Calculated properties

Ba2MnTeO6 (Fm-3m, #225) | r2SCAN+U+rVV10 | D_calc 6.66 g/cm³ | E_hull (compound itself excluded from the hull) -67 meV per atom
LuCoB2 (Pnma, #62) | GGA-PBE | heat of formation -0.59 eV/atom